First-principles data

crystal & system & theory & remark & result \\
\hline
gaseous Rh(O)H2 & name: dihydridooxorhodium & G0W0@ωB97X-D3(BJ)//ωB97X-D3(BJ) & not checked against measurements & EB of occupied level 13 (numbered from the HOMO, degenerate levels grouped) 14.7 eV; EB of occupied level 14 (numbered from the HOMO, degenerate levels grouped) 27.8 eV; EB of occupied level 15 (numbered from the HOMO, degenerate levels grouped) 29.0 eV \\
gaseous Ta(NEt)Cl3 & name: trichloro(ethylimido)tantalum & G0W0@ωB97X-D3(BJ)//ωB97X-D3(BJ) & not checked against measurements & EB of occupied level 13 (numbered from the HOMO, degenerate levels grouped) 24.8 eV; EB of occupied level 14 (numbered from the HOMO, degenerate levels grouped) 26.7 eV \\